Simulation summary

crystal & case & theory & remark & distance from the sheet's mid-plane [Å] \\
\hline
one scandium atom on an unsupported 1H-MoSe₂ monolayer with a pair of selenium vacancies stacked directly above one another in the two faces & where it lands & r²SCAN+rVV10 & this method missed its lab check & 2.08 \\